DFT results

Task: estimate the SevenNet-l3i5 (machine-learned potential) result for wurtzite GaSb (P63mc, No. 186) (-1.2% uniaxial strain along [11-20]).
Answer: V/N 29.6 A^3/atom

Task: estimate the LDA result for Si2Sn (Fm-3m, No. 225).
Answer: V/N 22.0 A^3/atom